formula	symmetry	functional	crystallographic density Dx [g/cc]	energy relative to competing phases [meV per atom]	cohesive energy [eV per atom]	density of states at the Fermi level [per eV per atom]
Ta4Ir2N	Fd-3m	r²SCAN	17.74	35	8.05	0.83